| Compound | Space group | Case | Method | Result |
|---|---|---|---|---|
| MgMn3S4 | P-3m1, no. 164 | at 1.5 GPa | PBE | length of lattice vector a 3.583 Å; unit cell dimension c 11.98 Å; crystallographic density Dx 3.958 g/cm3; average nearest-neighbour interatomic distance 2.547 Å; mean bond length between the Mg site and its 6 nearest neighbours 2.583 Å |
| Cs2Pt3S2Se2 | Fmm2 | -1.5% uniaxial strain along [100] | PBEsol | length of lattice vector a 6.410 Å; lattice parameter b 11.17 Å; unit cell dimension c 13.76 Å; crystallographic density Dx 7.234 g/cm3; average nearest-neighbour interatomic distance 2.679 Å; shortest bond length from Pt to its first coordination sphere 2.340 Å |